First-principles data

1. Al$_6$PAs$_4$Sb [Pm], Te$_{Sb}$, 1 in 4: AM05 (remark: doubtful: it includes the strain energy of another functional's geometry) substitutional energy 0.08 eV
2. TlO$_4$Br [Pnma], Cd$_{Tl}$, 1 in 4: TM (remark: doubtful) substitutional energy 0.90 eV
3. Ti2MnIr2NiAl2 [P-4m2], Au substituting for Ir (site 1 of 2), 1 in 8: PET-OMat-S (machine-learned potential) substitutional energy 1.79 eV
4. Sc$_2$PAs [P4/mmm], Sn$_{As}$, 1 in 8: optB88-vdW substitutional energy 2.82 eV
5. TaS$_2$ [R$\bar{3}$m], Bi$_{S}$ (site 1 of 2), 1 in 16: SevenNet-l3i5 (machine-learned potential) (remark: doubtful: it includes the strain energy of another functional's geometry) substitutional energy 1.80 eV
6. Ba$_2$CuSi$_2$O$_7$ [P$\bar{4}$2$_1$m], Sb$_{Si}$, 1 in 8: PET-OMat-S+D3(BJ) (machine-learned potential) substitutional energy 5.43 eV
7. Cu$_2$ZnGeTe$_4$ [I$\bar{4}$], Sn$_{Te}$, 1 in 16: LDA (remark: doubtful: it includes the strain energy of another functional's geometry) substitutional energy 1.19 eV
8. Nb$_5$Si$_3$ [P6$_3$/mcm], Pb$_{Si}$, 1 in 12: r2SCAN-L (remark: doubtful: it includes the strain energy of another functional's geometry) substitutional energy 2.86 eV
9. Si$_3$C$_2$Ge [P1], Al$_{Si}$ (site 1 of 6), 1 in 12: PET-OMat-S (machine-learned potential) substitutional energy -0.27 eV
10. Ni2B [I4/mcm], Na substituting for Ni, 1 in 16: HSE06 (remark: doubtful: it includes the strain energy of another functional's geometry) substitutional energy 2.59 eV
11. TiW [R3], Sc$_{Ti}$ (12-fold site), 1 in 16: PBEsol substitutional energy 0.72 eV
12. TeSe$_2$, Ta$_{Te}$ in a sheet, 1 in 16: LDA (remark: doubtful: it includes the strain energy of another functional's geometry) substitutional energy -2.14 eV
13. Sc$_3$VRu$_4$ [P4/mmm], Ta$_{Sc}$ (14-fold site), 1 in 12: HSE06 (remark: doubtful) substitutional energy -0.64 eV
14. Sr$_3$SiCl$_2$ [C2/m], S$_{Cl}$, 1 in 10: WC (remark: doubtful: it includes the strain energy of another functional's geometry) substitutional energy -0.29 eV
15. PbSe$_2$ [I4/mcm], W$_{Pb}$, 1 in 8: PBEsol (remark: doubtful) substitutional energy 2.23 eV
16. Hf2PtS3Se3, P substituting for Se (site 1 of 3) in a sheet, 1 in 9: PBEsol substitutional energy 1.60 eV
17. CsLaSTe [R3m], Lu$_{La}$, 1 in 13: PBEsol substitutional energy 0.60 eV
18. InP, Ir$_{In}$, 1 in 16: r²SCAN substitutional energy 1.89 eV
19. Ga$_2$AlB$_2$P$_5$ [Cm], Cd$_{Ga}$ (site 2 of 2), 1 in 10: PBEsol substitutional energy 1.37 eV
20. Ca2Pt3CuAl4 [C222], Cd substituting for Al (site 1 of 3), 1 in 12: PBEsol substitutional energy 1.20 eV
21. Y2CdSe4 [I41/amd], Cl substituting for Se, 1 in 16: r²SCAN (remark: doubtful: it includes the strain energy of another functional's geometry) substitutional energy -0.04 eV
22. Y$_5$Ge$_3$ [P6$_3$/mcm], Zr$_{Y}$ (8-fold site), 1 in 20: HSE06 substitutional energy 0.53 eV
23. akimotoite (MgSiO$_3$) [R$\bar{3}$], H$_{O}$, 1 in 42: SevenNet-0 (machine-learned potential) substitutional energy 4.96 eV
24. In$_2$Si$_2$O$_7$ [C2/m], Hg$_{In}$, 1 in 6: PBEsol substitutional energy 4.76 eV